Computed values

bare Cu(111) surface, phenylphosphonic acid adsorbed, 0.88 nm² supercell by r2SCAN+rVV10 → shortest O–Cu distance between the molecule and the surface (O in the molecule, Cu in the surface) 2.08 angstrom, Bader charge of the adsorbate -0.06 e